tetragonal ordered In0.5Ga0.5As (space group P-4m2) (keeping the InGaSb2 lattice) was studied in DFT-r2SCAN, where its theoretical E_gap equals 0.0 eV. Experimentally, In0.5Ga0.5As (alloy, F-43m) has a band gap of 0.72 eV (polycrystal, 300 K, direct, n = 5e16 to 2.5e18 cm-3, photoconductivity).
Within DFT (LDA), orthorhombic Hf2ZrPd4Ge2Si2 (space group Immm) (remark: doubtful: it includes the strain energy of another functional's geometry) is found to have a formation energy per atom of -0.9 eV/atom.
hexagonal ZrPdSi (space group P-62m) was studied in PBEsol+DMFT, where its largest long-lived d-shell local moment in the paramagnetic state equals 0.008 μB, its maximum instantaneous local moment of a d shell equals 0.792 μB and its quasiparticle mass enhancement factor m*/m_b equals 1.009.
SrGe2Te3 (space group P-3m1) was studied in r2SCAN+rVV10, where its volume equals 30 Å³ per atom.
Within DFT-PBEsol, tetragonal Nb2FeIr2CoAl2 (space group P-4m2) is found to have a formation energy per atom of -0.5 eV/atom.
Mn2Al5Ga (space group Pbam) was studied in DFT-PBEsol (remark: not the ground state), where its net spin moment equals 0.0 μ_B/atom.
Within r2SCAN+SOC, monoclinic Cd3Zn4Te7 (space group Cm) is found to have a theoretical minimum direct band gap of 1.131 eV.
Within DFT-PBEsol, tetragonal Ca4CuO5 (space group I4/m) is found to have a formation energy per atom of -2.5 eV/atom.